Simulation summary

[DD-PBE0 on HSE06 geometries] 4H-SiC, defect pair of magnesium replacing silicon and phosphorus replacing carbon, 4H polytype, charge 0, spin 1/2, on the quasi-cubic site of C and the quasi-cubic site of Si, about Cs symmetry, nucleus: Si with 4 C at 1.87 to 1.91 Å, 1.88 Å from the atom with the most spin: atomic spin population (Voronoi partitioning) = 0.009 electrons
[r²SCAN on HSE06 geometries] monoclinic HfO2 in P21/c, Ta on Hf's site next to interstitial H, charge -1, spin 1/2, about C1 symmetry, nucleus: Hf with 7 O at 2.01 to 2.28 Å, 3.9 Å from the atom with the most spin: atomic spin population (Voronoi partitioning) = 0.009 electrons
[r²SCAN on HSE06 geometries] baddeleyite (ZrO2), vanadium replacing zirconium, charge +2, spin 1/2, about C1 symmetry, nucleus: V with 6 O at 1.71 to 2.35 Å, part of the defect, 2.86 Å from the atom with the most spin (remark: a lower, rearranged state exists): atomic spin population (Voronoi partitioning) = -0.015 electrons
[PBEsol on HSE06 geometries] diamond cubic Si in Fd-3m, #227, defect pair of substitutional gold and iron in an interstitial position, charge 0, spin 3/2, about Cs symmetry, nucleus: Si with 4 Si at 2.35 to 2.41 Å and 1 Fe at 2.64 Å, 2.64 Å from the atom with the most spin (remark: another electronic state than HSE06's; not a gapped ground state in this method): atomic spin population (Voronoi partitioning) = 0.015 electrons
[r²SCAN on HSE06 geometries] HfZrO4 in Pc, La on Zr's site next to Ti on Hf's site, polar orthorhombic phase, Hf and Zr in alternate (001) planes, charge -2, spin 1/2, about C1 symmetry, nucleus: Hf with 7 O at 2.04 to 2.23 Å, 3.49 Å from the atom with the most spin: atomic spin population (Voronoi partitioning) = 0.002 electrons
[r²SCAN on HSE06 geometries] cubic GaP, defect pair of silicon replacing gallium and tellurium replacing phosphorus, charge +1, spin 1/2, about C3v symmetry, nucleus: P with 4 Ga at 2.36 Å, 5.52 Å from the atom with the most spin, mean of 3 alike (remark: this charge is never the stable one): atomic spin population (Voronoi partitioning) = 0.012 electrons